formula & space group & system & method & remark & result \\
\hline
fluorinated m-HfO₂(1̄11), F areal density 18.3 × 10¹⁴ cm⁻² & - & reaction Hf* + F* + iPrOH(g) → Hf(OiPr)* + HF(g) at a top Hf atom (originally bonded to 6 F; already out on the surface, 6.3 Å from its lattice site), in a rebuilt form of the surface, 1.31 nm² cell & ωB97M-V//r2SCAN+rVV10 & not checked against measurements; a state may be metastable; the surface has many rebuilt forms, and lower ones may exist; the surface is metastable, as it has a lower form & reaction energy of the ligand's uptake 0.23 eV \\
Si vacancy with added H near the interface of Si₃N₄ on Si(001) & - & 1.2 Å into the Si from interface 1 & HSE06 & one site in one model; the defect moves or rebonds away from this site; includes a wider rearrangement of the stack; the passivant doesn't stay bonded at the defect; its rebonding leaves an atom further out short of a bond; its depth differs with its charge; not checked against measurements & binding energy (positive if bound) relative to a free H atom (charge +1 before and after) 4.21 eV \\
P adatom on the mixed Co/Si-terminated CoSi₂(110) surface & - & 1.2 P atoms/nm², most stable site & rev-vdW-DF2 & - & vibrational frequency of P in the fixed host (lowest of three modes) 176 cm⁻¹; vibrational frequency of P in the fixed host (middle of three modes) 238 cm⁻¹; vibrational frequency of P in the fixed host (highest of three modes) 349 cm⁻¹ \\
Al₈SbAs₇ & #216 & point defect Fe_Al, an ordered alloy, on the 16e site with 3 As + 1 Sb neighbours at a mean 2.49 Å & r2SCAN with HSE06 band edges & less sure for a partly filled d or f shell; this method missed its lab check & transition level above valence band (0/-1) 1.16 eV; transition level below conduction band (0/-1) 0.49 eV \\
wurtzite GaN co-doped with Sr (8.33% of cation sites) and Sn (8.33% of cation sites) & - & stress-free, one quasi-random Ga40Sr4Sn4N48 cell & r2SCAN+rVV10 & not checked against measurements & electromechanical coupling kt² 1.8 % \\
H₂PO₄⁻-assisted Si–O hydrolysis step in the aqueous etching of SiO₂ (modeled by the Si(OSiH₃)₃-OH cluster) & - & 3 further explicit waters, etchant at 1 mol/L, associative path & ωB97M-V/SMD//B3LYP-D4 & this method missed its lab check & electronic energy of the reactant complex relative to the separated reactants -43.0 kJ/mol; electronic energy of the first transition state relative to the separated reactants (Si-O forms) -17.7 kJ/mol; electronic energy of the first intermediate relative to the separated reactants (adduct) -25.9 kJ/mol; electronic energy of the second transition state relative to the separated reactants (H transfer) -12.1 kJ/mol; electronic energy of the second intermediate relative to the separated reactants (adduct) -14.0 kJ/mol; electronic energy of the third transition state relative to the separated reactants (H transfer) -5.8 kJ/mol \\
the aqueous conversion of [Mn(C6H4O2)2(H2O)]²⁻ (distorted trigonal bipyramidal, sextet, ligand bound by 4 phenolic O) to [Mn(C6H4O2)2]²⁻ (tetrahedral, sextet, ligand bound by 4 phenolic O) & - & balanced by liquid water; ligand, in any protonation state: catecholate & PBE0-D3(BJ)/SMD//B3LYP-D4 with no outer waters & not checked against measurements & standard Gibbs energy change at 25 °C -7.7 kJ/mol \\
nitrogen substituting for oxygen together with added hydrogen near the amorphous Al₂O₃/amorphous InGaZnO₄ interface & - & 0.2 Å into the amorphous InGaZnO4 from interface 1 & r2SCAN & one site in one model; includes a wider rearrangement of the stack; the passivant doesn't stay bonded at the defect; not checked against measurements & binding energy (positive if bound) relative to a free H atom (charge +3 before and after) 3.54 eV \\
β-Si₃N₄(0001) facet functionalized with Cl at 6.0/nm² and NH at 6.0/nm² & - & etch step Cl2(g) → Cl (near the surface, with no covalent bond to it) + Cl (on the site's own Si), with the surface's Si-Cl parted, which frees Cl, where Cl isn't free, but shares its unpaired electron with Cl, 2.6 Å away (the first reaction of Cl2 near the Si-N back bond (to *N) of (*N)2(*NH)SiCl), 1.50 nm² cell & RPBE//r2SCAN+rVV10 & r2SCAN+rVV10 missed its lab check on barriers; a spin crossing wasn't calculated; another bond may react more easily; its electronic state is in doubt & activation barrier (from the adsorbed state) 3.66 eV; transition-state energy (relative to the separated reactants) 3.81 eV; reverse barrier 1.11 eV; overall barrier (largest rise from any state to a later one) 3.81 eV \\
the gas-phase ion-pair formation e⁻ + BMe2(SiMe3) → BMe2⁺ + SiMe3⁻ + e⁻ & - & - & B2GP-PLYP-D3(BJ)//ωB97X-D3(BJ) & not checked against measurements & thermochemical threshold energy at 0 K 8.78 eV \\
wurtzite AlN & #186 & nearest-neighbor Y_Al–Hᵢ pair, charge 0, spin 1/2, about Cs symmetry, nucleus: Al with 4 N at 1.87 to 1.89 Å, 4.08 Å from the atom with the most spin & PBEsol on HSE06 geometries & this charge is never the stable one & quadrupole coupling eQVzz/h of ²⁷Al -1.80 MHz; net spin on the atom (in its Voronoi cell) 0.007 electrons \\
MoO₂(OH)-NHMoO₂OH + H₃PO₄ reaction in water (Mo–N cleavage, cluster model of an oxidized Mo nitride surface) & - & 3 further explicit waters, etchant at 1 mol/L, a path on which the metal first binds the new group & ωB97M-V/C-PCM//B3LYP-D4 & this method missed its lab check; in ωB97M-V/SMD it lies below a neighboring minimum, so is no barrier from that side; includes the metal's uptake of water; the metal may hold too few waters; forms with a further bridge, which can be much lower, were left out & Gibbs energy of the second transition state relative to the separated reactants (H transfer, 25 °C) -25.9 kJ/mol \\
aqueous conversion of [Cr(C2H7NO)(C2H8NO)(OH)(H2O)2]³⁺ (octahedral, quartet, ligand bound by 2 alcohol OH and 1 amine N, protonated at amine N and coordinated alcohol O ×2) to [Cr(C2H7NO)(C2H8NO)(OH)(H2O)3]³⁺ (octahedral, quartet, ligand bound by 1 alcohol OH and 1 amine N, protonated at alcohol O, amine N and coordinated alcohol O) & - & balanced by liquid water; ligand, in any protonation state: ethanolamine & r2SCAN-D4/SMD//B3LYP-D4 with no outer waters & not checked against measurements & standard Gibbs energy change at 25 °C 7.8 kJ/mol \\
freestanding (010)-oriented monoclinic ZrO₂ (P21/c) thin film with a thickness of 6 cation layers & - & with 1 × (3 O replaced by 2 N) on each face per 27 Å² cell & r2SCAN+rVV10 & not checked against measurements & surface energy (mean of both faces, relative to the crystal and free NH3 and H2O at 0 K) 5.16 J/m²; energy relative to the bulk monoclinic (P21/c) phase and free NH3 and H2O at 0 K 1436.9 meV per cation; energy change from the bare film (per 3 O replaced by 2 N, taking up NH3 and giving off H2O, negative if favorable) 5.942 eV; change in ionisation energy from the bare film (from the bulk band edge, mean of both faces) -1.95 eV \\
non-crystalline In–Ga–Zn oxide with [In]:[Ga]:[Zn] = 3:2:1 & - & O atom (bonded to 2 In and 1 Ga at 1.84 to 2.15 Å), defect-free, quenched sample 4 & r2SCAN with semicore states & such values missed their lab check; a learned potential made the glass & quadrupole coupling C_Q of ¹⁷O 5.22 MHz \\
homogeneous gas reaction in which CuI and SiH(CH₃)₃ swap ligands to yield CuH and SiI(CH₃)₃ & - & - & collision-limit rate theory on CCSD(T)//ωB97X-D3(BJ) & not checked against measurements; no saddle was found, and the real rate may be far lower & log10 of an upper bound on the rate constant in cm³ molecule⁻¹ s⁻¹ (100 °C, high-pressure limit) -18.6; log10 of an upper bound on the rate constant in cm³ molecule⁻¹ s⁻¹ (200 °C, high-pressure limit) -16.7; log10 of an upper bound on the rate constant in cm³ molecule⁻¹ s⁻¹ (300 °C, high-pressure limit) -15.5; log10 of an upper bound on the rate constant in cm³ molecule⁻¹ s⁻¹ (400 °C, high-pressure limit) -14.6 \\